Simulation summary

B1 Ir1 Mn3 in #221, (1 1 0) facet
functional: r2SCAN meta-GGA
surface energy: 1.99 J/m²

Co3 Lu2 Ru1 in #194, (10-10) facet
functional: r2SCAN meta-GGA
surface energy: 1.68 J/m²

Al2 Mn6 Mo1 Ti3 in #156, (10-13) facet
functional: r2SCAN meta-GGA
surface energy: 2.17 J/m²

CsCl-type SrTe in Pm-3m, (221) surface
functional: r2SCAN+rVV10
remark: perhaps lowered by a distortion
surface energy: 0.51 J/m²

NaCoMn2S4 in Pmn21, (230) surface
functional: r2SCAN meta-GGA
remark: perhaps lowered by a distortion
surface energy: 0.49 J/m²

Cd3 Pr1 in #225, (3 1 1) facet
functional: r2SCAN meta-GGA
surface energy: 0.87 J/m²

Zn3In4Te9 in C2, (42-3) surface
functional: r2SCAN+rVV10
surface energy: 0.48 J/m²

Na3Co4Sn13 in Pm-3n, (110) surface, no spin
functional: r2SCAN meta-GGA
surface energy: 0.65 J/m²